compound & space group & system & method & remark & result \\
\hline
SbTe & P-3m1 & Co replacing Sb (site 1 of 3), site fraction 1/18 & LDA & doubtful & net spin magnetisation per cell 0.201 μB; largest atomic spin magnetic moment 0.121 μB \\
ordered W$_{0.25}$Mo$_{0.75}$ & Fm-3m & Fe replacing Mo (next to 4 Mo and 4 W), x_Fe = 8.33% & optPBE-vdW & doubtful: the moment doesn't fit the electron count, so bands are partly filled on this k-mesh & net spin magnetisation per cell 2.505 μB; largest atomic spin magnetic moment 2.153 μB \\
InAlN2 & Pmn21 & neutral N interstitial, 32-atom cell & SOGGA11 & - & net spin magnetisation per cell 1 μB; largest atomic spin magnetic moment 0.389 μB \\
cesium platinum sulfide Cs$_{2}$Pt$_{3}$S$_{4}$ & Fmmm & Sb replacing S, site fraction 1/16 & PBEsol & - & net spin magnetisation per cell 0.999 μB; largest atomic spin magnetic moment 0.167 μB \\
thorium nitride Th$_{3}$N$_{4}$ & R-3m & neutral interstitial N, 28 atoms per supercell & PBEsol & doubtful: the moment doesn't fit the electron count, so bands are partly filled on this k-mesh & net spin magnetisation per cell 0.555 μB; largest atomic spin magnetic moment 0.078 μB \\
MgInBr3 & Pnma & Te substituting for Br (1-fold site), 4.17% Te & r2SCAN & - & net spin magnetisation per cell 1.001 μB; largest atomic spin magnetic moment 0.296 μB \\
Al$_{5}$As$_{3}$Se$_{3}$ & Pm & neutral interstitial As, 33 atoms per supercell & PBEsol & doubtful: the moment doesn't fit the electron count, so bands are partly filled on this k-mesh & net spin magnetisation per cell 0.833 μB; largest atomic spin magnetic moment 0.156 μB \\
LiOsF6 & R-3 & Cl substituting for F, 16.7% Cl & TASK & - & net spin magnetisation per cell 3 μB; largest atomic spin magnetic moment 2.409 μB \\
CuBS2 & I-42d & Br substituting for S, 1 in 16 & LDA & doubtful & net spin magnetisation per cell 0.000 μB; largest atomic spin magnetic moment 0.000 μB \\
Cu$_{2}$ZnSiS$_{4}$ & Pc & Bi replacing Si, site fraction 1/4 & AM05 & doubtful: the moment doesn't fit the electron count, so bands are partly filled on this k-mesh & net spin magnetisation per cell 0.677 μB; largest atomic spin magnetic moment 0.095 μB \\
double perovskite Sr$_{2}$AlNbO$_{6}$ & - & Ni replacing Nb, site fraction 1/4 & r2SCAN+rVV10 & doubtful & net spin magnetisation per cell 0.000 μB; largest atomic spin magnetic moment 0.000 μB \\
yttrium zinc manganese oxide Y$_{2}$ZnMnO$_{6}$ & C2/m & neutral vacant Zn site, 40 atoms per supercell & MS-PBEl & - & net spin magnetisation per cell 10 μB; largest atomic spin magnetic moment 2.620 μB \\
zinc-blende BeSe & F-43m & Fe replacing Be, site fraction 1/27 & PBEsol+SOC & - & net spin magnetisation per cell 3.999 μB; largest atomic spin magnetic moment 3.183 μB; max. abs. orbital moment on a single atom 0.094 μB \\
In$_{3}$N$_{2}$As & P3m1 & Ge replacing As (site 2 of 2), site fraction 1/6 & HSE06 & doubtful & net spin magnetisation per cell 0.000 μB; largest atomic spin magnetic moment 0.000 μB \\
BaSr2GaO4F & I4/mcm & P substituting for O, 1 in 16 & PBEsol & - & net spin magnetisation per cell 1 μB; largest atomic spin magnetic moment 0.328 μB \\
FrNbOBr$_{4}$ & C2 & N replacing O, site fraction 1/5 & r2SCAN & - & net spin magnetisation per cell 1 μB; largest atomic spin magnetic moment 0.490 μB \\
B$_{2}$BaBe$_{2}$F$_{2}$O$_{6}$Zn & P-3 & N on the O site, 5.56% N substitution & PBEsol & - & net spin magnetisation per cell 1 μB; largest atomic spin magnetic moment 0.443 μB \\
scandium carbide Sc$_{4}$C$_{3}$ & I-43d & Fe replacing Sc, site fraction 1/16 & TASK & doubtful: the moment doesn't fit the electron count, so bands are partly filled on this k-mesh & net spin magnetisation per cell 4.852 μB; largest atomic spin magnetic moment 3.196 μB \\
rubidium manganese selenide RbMnSe$_{2}$ & I-4m2 & neutral vacant Rb site, 36 atoms per supercell & HISS & - & net spin magnetisation per cell 35 μB; largest atomic spin magnetic moment 4.302 μB \\
HfSn$_{2}$S$_{3}$Se$_{3}$ & R3 & neutral vacant Hf site, 36 atoms per supercell & r2SCAN & - & net spin magnetisation per cell 4 μB; largest atomic spin magnetic moment 0.590 μB \\
CuZnP2O7 & C2 & F substituting for O (site 1 of 4), 1 in 28 & r2SCAN & - & net spin magnetisation per cell 3 μB \\
barium lanthanum tantalum oxide Ba$_{2}$LaTaO$_{6}$ & R-3 & Lu replacing Ta, site fraction 1/4 & MGGAC & doubtful: the moment doesn't fit the electron count, so bands are partly filled on this k-mesh & net spin magnetisation per cell 1.654 μB; largest atomic spin magnetic moment 0.192 μB \\
SiO$_{2}$ & C2/c & Ir replacing Si (site 2 of 2), site fraction 1/18 & PBEsol & - & net spin magnetisation per cell 1 μB; largest atomic spin magnetic moment 0.366 μB \\
zinc telluride ZnTe & - & Rh replacing Zn, site fraction 1/16 & r2SCAN & - & net spin magnetisation per cell 3 μB; largest atomic spin magnetic moment 1.556 μB \\
L12 Fe$_{3}$Ge & - & Ru replacing Ge, site fraction 1/8 & HSE06 & doubtful & net spin magnetisation per cell 71.52 μB \\
strontium bismuth sulfide SrBi$_{2}$S$_{4}$ & R-3m & Sn replacing Bi, site fraction 1/8 & PBEsol & - & net spin magnetisation per cell 0.976 μB; largest atomic spin magnetic moment 0.312 μB \\
zirconium titanium sulfide Zr$_{2}$TiS$_{6}$ & P-3m1 & neutral vacant Ti site, 36 atoms per supercell & B3PW91 & doubtful & net spin magnetisation per cell 0.500 μB; largest atomic spin magnetic moment 0.074 μB \\
RuAgBi2O6 & R3 & neutral Bi vacancy (site 2 of 2), 30-atom cell & r2SCAN & - & net spin magnetisation per cell 6 μB; largest atomic spin magnetic moment 1.437 μB \\
W$_{2}$FeLiO$_{8}$ & C2/c, monoclinic & nickel dopant on an iron site (Ni$_{Fe}$), 1 in every 4 substituted & PBEsol & not the ground state; doubtful: two programs disagree under PBEsol & net spin magnetisation per cell 16 μB \\
K$_{2}$SnSeTe & P-1 & As replacing Se, site fraction 1/6 & MS1 & doubtful: the moment doesn't fit the electron count, so bands are partly filled on this k-mesh & net spin magnetisation per cell 0.658 μB; largest atomic spin magnetic moment 0.073 μB \\
LaFe3B4O12 & R32 & S substituting for O (site 3 of 3), 4.17% S & r2SCAN+rVV10 & not the ground state & net spin magnetisation per cell 30 μB; largest atomic spin magnetic moment 4.089 μB \\
ordered Cd$_{0.5}$Hg$_{0.5}$S & P3m1 & Bi replacing S (next to 4 Cd), site fraction 1/16 & PBEsol & doubtful: the moment doesn't fit the electron count, so bands are partly filled on this k-mesh & net spin magnetisation per cell 0.667 μB; largest atomic spin magnetic moment 0.186 μB \\